Calculations on RuIrGe$_{2}$ in Pmc2$_{1}$ with r²SCAN yield a mean ε2 over 800–2500 nm (interband only, no Drude term) of 17.

With r²SCAN, we obtain for TiPd4Au5 in P-1 a resistivity–mean free path product along the worst axis of 23.7 ×10⁻¹⁶ Ω m².